Compound & System & Functional & Remark & Si-Br distance at the transition state (a bond that the reaction forms) [Å] & O-H distance at the transition state (a bond that the reaction forms) [Å] & Scissile Br–H bond length in the transition structure [Å] & Scissile Si–O bond length in the transition structure [Å] \\
\hline
amorphous SiO$_2$ with a surface OH density of 4.1 nm⁻² & etch step (*O)3SiF + HBr(g) → (*O)2SiBrF + *OH (HBr breaking the Si-O back bond), 1.45 nm² slab cell, reaction at the Si with starting bonds of 1.58 Å to F and 1.60, 1.61 and 1.63 Å to O, of which the 1.63 Å one is cleaved & r2SCAN+rVV10 & one patch of a glass that a learned potential made; one site of one small amorphous model; the reference surface relaxed to a lower form; the surface is metastable, as it has a lower form & 2.36 & 0.97 & 2.37 & 2.09 \\